crystal  symmetry  system  theory  remark  IP [eV]
AgAsO$_{2}$  C2, monoclinic  (001) slab, 6.3 Å thick film  r2SCAN  -  5.23
BiSSbTe$_{2}$  -  two-dimensional (2D) nanosheet  HSE06  doubtful  6.26
BiSbSeTe2  -  sheet  LDA  -  5.26
YGaAl2N4  C2/m  (010) surface, 7.7 Å film  r2SCAN  doubtful: the cells may differ in a second way, such as a distortion that only some of them made, so their differences needn't come from the stated change  4.22